DFT results

C–O bond scission in CO* to give C* and O* on Mo(110) at a precoverage of 8.9 Cl/nm², surface cell area 1.12 nm²; rev-vdW-DF2 (remark: this method missed its lab check on clean surfaces' barriers; the surface itself rearranges; the layer rearranges into a higher form than its reference, and a lower one may exist; the barrier may be too high, as the path starts above the reactants' lowest state); reverse activation energy relative to the separately adsorbed products: 2.79 eV
NH2* → NH* + H* over Ru(10-15) with a NH precoverage of 8.9 per nm², surface cell area 1.35 nm²; optB88-vdW//rev-vdW-DF2 (remark: the same calculation in rev-vdW-DF2 missed its lab check on clean surfaces' barriers; the layer rearranges into a higher form than its reference, and a lower one may exist); reverse activation energy relative to the separately adsorbed products: 1.22 eV